Simulation summary

Within PBEsol, CsTaAs2O8 (space group C2/m, No. 12) (-0.5% equibiaxial strain in (010)) is found to have an E_strain of 0.261 meV atom⁻¹ and an average in-plane stress (tensile positive) of -0.188 GPa.
Within r2SCAN, MgHg2Zn3Te6 (space group Pmm2, No. 25) (under 2 GPa) is found to have a mean atomic volume of 30.3 Å3/atom.
Within PBEsol, CsK2Cr3Te6 (space group C2/m, No. 12) (FM) is found to have a mean atomic volume of 29.2 Å3/atom.
Within WC, MgCdZn4S6 (space group P3m1, No. 156) is found to have a hole effective mass mh* harmonically averaged over directions of 0.594 m₀.